BH$_{2}$N(C(CH$_{3}$)(NCH$_{3}$))(CH$_{3}$) on a (10$\bar{1}$5)-oriented Ru surface
functional: rev-vdW-DF2
zero-point energy change on adsorption: -0.07 eV
net Bader charge on the adsorbate: -0.62 e
work function change on adsorption (one adsorbate per 1.35 nm²): -0.77 eV
highest harmonic wavenumber of the adsorbate: 3034 cm-1

cyclo[CH2CH2CH2CH2CH2] adsorbed on Mo(321)
functional: rev-vdW-DF2
zero-point energy change on adsorption: -0.01 eV
net Bader charge on the adsorbate: -0.07 e
work function change on adsorption (one adsorbate per 1.11 nm²): -0.74 eV
highest harmonic wavenumber of the adsorbate: 3007 cm-1

SiI$_{2}$ on Si-terminated tetragonal MoSi$_{2}$(112)
functional: rev-vdW-DF2
remark: a pose with a barely broken bond is lower; some starts fell apart, so it may be short-lived
zero-point energy change on adsorption: 0.04 eV
net Bader charge on the adsorbate: -0.23 e
work function change on adsorption (one adsorbate per 1.24 nm²): 0.32 eV
highest harmonic wavenumber of the adsorbate: 376 cm-1

Cl adatom on Si-terminated Mo$_{3}$Si(110)
functional: rev-vdW-DF2
zero-point energy change on adsorption: 0.03 eV
net Bader charge on the adsorbate: -0.67 e
work function change on adsorption (one adsorbate per 1.35 nm²): 0.14 eV
highest harmonic wavenumber of the adsorbate: 233 cm-1

Ti(N(CH3)2)4 adsorbed on Si-terminated C49-TiSi2(021) (axes a < c < b)
functional: rev-vdW-DF2
zero-point energy change on adsorption: 0.18 eV
net Bader charge on the adsorbate: -0.55 e
work function change on adsorption (one adsorbate per 1.9 nm²): -1.23 eV
highest harmonic wavenumber of the adsorbate: 3046 cm-1